* tetragonal ZrNb2N (P4/nmm): r2SCAN zirconium 4d occupation number per atom 2.6, occupied Zr 4d band centre relative to EF -3.35 eV, niobium 4d occupation number per atom 4.2, occupied Nb 4d band centre relative to EF -1.83 eV, nitrogen 2p occupation number per atom 4.1, occupied N 2p band centre relative to EF -5.23 eV